Simulation summary

Task: estimate the HSE06 on r²SCAN+rVV10 geometries result for wurtzite ZnO alloyed with Be at 25% of the cation sites (zero pressure, single Zn₃₆Be₁₂O₄₈ SQS realization, lowest switching path found with all atoms free to move independently, 48 f.u.).
Answer: calculated electronic band gap (at the transition state) 3.26 eV

Task: estimate the DFT-PBEsol result for the hcp Ru(0001) / about 10 Å of melt-quenched Ta / hcp Ru(0001) junction (the lowest in energy of 3 small samples, listed from the bottom up, close-packed rows parallel) (remark: the same calculation in r2SCAN missed its lab check; a learned potential made the glass; the parted faces rebuild).
Answer: work of separation after relaxation at the weakest rigid cleavage plane 4.94 J/m2